Formula	Case	Method	Remark	Total spin-up minus spin-down population of the N atoms [electrons]	Total spin-up minus spin-down population of the O atoms [electrons]	Total spin-up minus spin-down population of the P atoms [electrons]	Total spin-up minus spin-down population of the Si atoms [electrons]
beta-Si3N4	O–P defect pair (O_N–P_Si), +1 charge state, spin-1/2, at the N site with 3 Si neighbors at an average distance of 1.73 Å, near-Cs symmetry	hybrid DFT (HSE06)	this charge is never the stable one	0.44	0.00	0.54	0.03